| formula | symmetry | functional | result |
|---|---|---|---|
| ScHf4Zr3N8 | R-3m | r2SCAN meta-GGA | ħω_p (intraband, unscreened) 6.96 eV; position of the lowest plasmon resonance 3.14 eV; transparency bandwidth above the plasmon resonance 0.09 eV; negative of the ratio of the real to the imaginary part of the permittivity at 633 nm 8.1; solar-weighted absorptance of an optically thick sample 12 %; visible transmittance T_vis at a film thickness of 10 nm 69 % |
| Mg6Rh5Bi | Immm | r2SCAN meta-GGA | ħω_p (intraband, unscreened) 4.28 eV; minimum Drude plasma frequency over polarization directions 3.69 eV; position of the lowest plasmon resonance 14.92 eV; negative of the ratio of the real to the imaginary part of the permittivity at 633 nm 0.63; solar-weighted absorptance of an optically thick sample 35 %; visible transmittance T_vis at a film thickness of 10 nm 30 % |
| RhPt2Zn8 | Immm | r2SCAN meta-GGA | ħω_p (intraband, unscreened) 5.65 eV; minimum Drude plasma frequency over polarization directions 4.01 eV; position of the lowest plasmon resonance 13.79 eV; negative of the ratio of the real to the imaginary part of the permittivity at 633 nm 0.28; solar-weighted absorptance of an optically thick sample 37 %; visible transmittance T_vis at a film thickness of 10 nm 30 % |
| Sc2MgPd4Sn | R-3m | r2SCAN meta-GGA | ħω_p (intraband, unscreened) 4.35 eV; minimum Drude plasma frequency over polarization directions 3.73 eV; position of the lowest plasmon resonance 12.00 eV; negative of the ratio of the real to the imaginary part of the permittivity at 633 nm 0.52; solar-weighted absorptance of an optically thick sample 40 %; visible transmittance T_vis at a film thickness of 10 nm 50 % |
| UNiGa | P-62m | r2SCAN meta-GGA | ħω_p (intraband, unscreened) 1.60 eV; minimum Drude plasma frequency over polarization directions 1.33 eV; position of the lowest plasmon resonance 14.97 eV; solar-weighted absorptance of an optically thick sample 42 %; visible transmittance T_vis at a film thickness of 10 nm 19 %; width of the hyperbolic region 0.00 eV |
| Pt12Zn3Ga | P4/mmm | r2SCAN meta-GGA | ħω_p (intraband, unscreened) 5.15 eV; minimum Drude plasma frequency over polarization directions 4.48 eV; solar-weighted absorptance of an optically thick sample 34 %; visible transmittance T_vis at a film thickness of 10 nm 14 %; width of the hyperbolic region 0.00 eV; mean interband ε″ (800–2500 nm) 36 |
| TiMo | Amm2 | r2SCAN meta-GGA | ħω_p (intraband, unscreened) 4.40 eV; minimum Drude plasma frequency over polarization directions 3.74 eV; position of the lowest plasmon resonance 10.48 eV; negative of the ratio of the real to the imaginary part of the permittivity at 633 nm 0.16; solar-weighted absorptance of an optically thick sample 34 %; visible transmittance T_vis at a film thickness of 10 nm 19 % |
| CaIn5S8 | F-43m | r2SCAN+rVV10 | ħω_p (intraband, unscreened) 2.53 eV; position of the lowest plasmon resonance 1.10 eV; interband threshold energy E_ib 0.40 eV; transparency bandwidth above the plasmon resonance 1.52 eV; solar-weighted absorptance of an optically thick sample 77 %; visible transmittance T_vis at a film thickness of 10 nm 91 % |
| Y3Mg3IrCu2 | P-62m | r2SCAN meta-GGA | ħω_p (intraband, unscreened) 3.50 eV; minimum Drude plasma frequency over polarization directions 2.82 eV; position of the lowest plasmon resonance 11.55 eV; negative of the ratio of the real to the imaginary part of the permittivity at 633 nm 0.60; solar-weighted absorptance of an optically thick sample 37 %; visible transmittance T_vis at a film thickness of 10 nm 37 % |
| ZrNbPd14 | P4/mmm | r2SCAN meta-GGA | ħω_p (intraband, unscreened) 4.03 eV; minimum Drude plasma frequency over polarization directions 3.25 eV; position of the lowest plasmon resonance 8.57 eV; negative of the ratio of the real to the imaginary part of the permittivity at 633 nm 0.12; solar-weighted absorptance of an optically thick sample 37 %; visible transmittance T_vis at a film thickness of 10 nm 15 % |
| TaNi4Zn3 | P4/mmm | r2SCAN meta-GGA | ħω_p (intraband, unscreened) 5.20 eV; position of the lowest plasmon resonance 14.47 eV; negative of the ratio of the real to the imaginary part of the permittivity at 633 nm 0.42; solar-weighted absorptance of an optically thick sample 36 %; visible transmittance T_vis at a film thickness of 10 nm 29 %; width of the hyperbolic region 0.00 eV |
| Ba3AgGa4 | Pmmn | r2SCAN meta-GGA | ħω_p (intraband, unscreened) 2.22 eV; minimum Drude plasma frequency over polarization directions 0.85 eV; position of the lowest plasmon resonance 10.37 eV; solar-weighted absorptance of an optically thick sample 47 %; visible transmittance T_vis at a film thickness of 10 nm 28 %; width of the hyperbolic region 0.00 eV |